Simulation summary

Q: What does r2SCAN with half a core hole give for an O atom (neighbours Ga at 1.81 Å (which has 4 O), Zn at 1.90 Å (4 O), Zn at 1.92 Å (4 O)) in low-density amorphous InGaZnO4 (4.75 g/cm³) (defect-free, quenched sample 5, 1 eV broadening, energy scale calibrated to ZnO's measured peak) (remark: not checked against measurements; a learned potential made the glass)?
A: The maximum cross-section σ_max of the 1st of 3 O K-edge absorption peaks is 1.55 Mb, the σ_abs at O K-edge peak 2 of 3 is 0.45 Mb and the absolute height of the 3rd of 3 oxygen K-edge absorption peaks is 0.53 Mb.